Crystal; Space group; Theory; Result
Mo6CoCu; Pm-3; DFT (PBEsol); "theoretical density 10.20 g cm⁻³; mean nearest-neighbour (NN) spacing 2.478 Å; a-axis length 4.844 Å; average distance from the Co site to its 12 nearest neighbors 2.703 Å"
K2RbPS4; I-42m, No. 121; DFT (r2SCAN); "theoretical density 2.141 g cm⁻³; mean nearest-neighbour (NN) spacing 2.484 Å; a-axis length 7.774 Å; c lattice constant 8.286 Å; average distance from the K site to its 4 nearest neighbors 3.082 Å"
Ca2As3PN8; P1, No. 1; DFT (r2SCAN); "theoretical density 4.004 g cm⁻³; mean nearest-neighbour (NN) spacing 1.812 Å; a-axis length 5.546 Å; cell parameter along the b axis 5.699 Å; c lattice constant 6.980 Å; average bond length from P to its 4 closest atoms 1.657 Å"
TiV3C2; P3m1, No. 156; DFT (r2SCAN); "theoretical density 5.518 g cm⁻³; mean nearest-neighbour (NN) spacing 2.037 Å; a-axis length 2.914 Å; c lattice constant 9.194 Å; average distance from the V site to its 3 nearest neighbors 2.023 Å"
ordered Sn0.5Ge0.5; I212121, No. 24; DFT (r2SCAN); "theoretical density 5.524 g cm⁻³; mean nearest-neighbour (NN) spacing 2.585 Å; a-axis length 6.126 Å; cell parameter along the b axis 6.131 Å; c lattice constant 12.25 Å; average distance from the Sn site to its 4 nearest neighbors 2.730 Å"
Pb2TiSe2S2; Fmm2, No. 42; DFT (r2SCAN); "theoretical density 5.315 g cm⁻³; mean nearest-neighbour (NN) spacing 2.485 Å; a-axis length 8.850 Å; cell parameter along the b axis 11.32 Å; c lattice constant 8.537 Å; average distance from the Pb site to its 4 nearest neighbors 2.943 Å"
RuPt5; C2/m; DFT (r2SCAN); "theoretical density 19.89 g cm⁻³; mean nearest-neighbour (NN) spacing 2.729 Å; a-axis length 9.162 Å; cell parameter along the b axis 2.757 Å; c lattice constant 7.870 Å; β (conventional cell) 115.2 °"
Rh2PdAl; I4/mmm, No. 139; DFT (r2SCAN); "theoretical density 10.07 g cm⁻³; mean nearest-neighbour (NN) spacing 2.675 Å; a-axis length 3.916 Å; c lattice constant 7.292 Å; average distance from the Al site to its 12 nearest neighbors 2.707 Å"